Calculated properties

| formula | symmetry | theory | shear modulus [GPa] | Young's modulus E [GPa] |
|---|---|---|---|---|
| Ti5CuSn3 | P63/mcm | DFT-PBEsol | 77 | 192 |
| L12 ScPd₃ | Pm3̄m, No. 221 | DFT (r2SCAN) | 58 | 155 |
| Nb3P | P42/n | DFT (r2SCAN) | 77 | 205 |
| Sc₂Hf₃BN₄ | C2/m, No. 12 | DFT (r2SCAN) | 179 | 425 |